Calculated properties

We ran r²SCAN+rVV10 on the rubidium gold sulfide RbAuS3 [C2/c, #15] and found that its density is 4.69 g/cm³ and its cohesive energy is 3.30 eV/atom.
We ran r²SCAN+rVV10 on RbScMo2O8 [P-3m1] and found that its density is 3.48 g/cm³, its energy above competing phases is -18 meV/atom and its cohesive energy is 5.91 eV/atom.
We ran r2SCAN on the strontium neodymium oxide SrNd2O4 [Fd-3m, #227] and found that its density is 5.59 g/cm³ and its energy above competing phases is 52 meV/atom.
We ran r2SCAN on Cr4AlB6 MAB phase and found that its density is 5.33 g/cm³, its energy above competing phases is -1 meV/atom, its cohesive energy is 5.34 eV/atom and its states at Fermi level is 0.27 per eV per atom.